The fluorine-carbon pair (F(i)–C(i)) in diamond cubic elemental silicon (charge 0, spin 1/2, about Cs symmetry, nucleus: Si with 4 Si at 2.32 to 2.36 Å, 3.29 Å from the atom with the most spin, mean of 2 alike) was studied in DD-PBE0 on HSE06 geometries (remark: sensitive to the k-mesh; the isotropic part lacks core polarization), where its isotropic ²⁹Si hyperfine parameter A_iso equals -27.5 MHz and its ²⁹Si anisotropic hyperfine parameter b (with A∥ = a + 2b) equals -4.58 MHz.

The hydrogen-magnesium pair (H(i)–Mg(Si)) in beta-trisilicon tetranitride (charge 0, spin 1/2, about Cs symmetry, nucleus: Si with 4 N at 1.71 to 1.73 Å, 1.73 Å from the atom with the most spin) was studied in HSE06 (remark: the isotropic part lacks core polarization), where its isotropic ²⁹Si hyperfine parameter A_iso equals 26.1 MHz and its ²⁹Si anisotropic hyperfine parameter b (with A∥ = a + 2b) equals 0.40 MHz.

Within HSE06, N on O's site next to interstitial F in alpha-quartz SiO2 (P3221) (charge +1, spin 1/2, about C1 symmetry, nucleus: Si with 3 O at 1.58 to 1.59 Å and 1 N at 1.85 Å, 1.85 Å from the atom with the most spin) (remark: the isotropic part lacks core polarization) is found to have an isotropic ²⁹Si hyperfine parameter A_iso of 23.1 MHz and a ²⁹Si anisotropic hyperfine parameter b (with A∥ = a + 2b) of 0.22 MHz.

Within r²SCAN on HSE06 geometries, the oxygen-carbon pair (O(i)–C(i)) in 4H-carborundum (P63mc, No. 186) (4H polytype, charge +1, spin 1/2, about Cs symmetry, nucleus: Si with 4 C at 1.86 to 1.88 Å, 2.76 Å from the atom with the most spin, mean of 2 alike) (remark: the isotropic part lacks core polarization) is found to have an isotropic ²⁹Si hyperfine parameter A_iso of -98.3 MHz and a ²⁹Si anisotropic hyperfine parameter b (with A∥ = a + 2b) of -6.39 MHz.